Calculated properties

Formula & Space group & Case & Functional & Remark & Total magnetic moment per cell [Bohr magnetons] & Largest local spin magnetic moment μ_spin [Bohr magnetons] \\
\hline
trigonal Al1 B1 N2 & No. 156 & Ge_B center, 1 in 9 & LDA & doubtful: the moment doesn't fit the electron count, so bands are partly filled on this k-mesh & 0.781 & 0.097 \\
CdMnBr4 & R-3m & neutral Cd vacancy, 24-atom cell & rev-vdW-DF2 & doubtful: the moment doesn't fit the electron count, so bands are partly filled on this k-mesh & 19.51 & 4.347 \\
rhombohedral Fe1 La2 Li1 O6 & No. 148 & S_O center, 1 in 24 & PBEsol+U & not the ground state & 12 & 2.845 \\
trigonal Al4 Ga1 In3 N8 & No. 156 & neutral V_Al center (site 2 of 4), 48-atom cell & PBEsol & doubtful: the moment doesn't fit the electron count, so bands are partly filled on this k-mesh & 2.66 & 0.465 \\
tetragonal Ge1 Li2 O5 V1 & No. 129 & Mg_Li center, 25% Mg & r2SCAN & - & 3 & 1.163 \\
trigonal Bi1 Br6 Cs1 Sr1 & No. 149 & neutral Bi_Br center, 27-atom cell & PBEsol & - & 2 & 0.936 \\
2H-barium nickelate & No. 194 & Be_O center, 1 in 18 & MS-PBEl & - & 2 & 0.483 \\
ScSbO4 & I41md & neutral Sc vacancy, 24-atom cell & vdW-DF-cx & - & 2.985 & 0.744 \\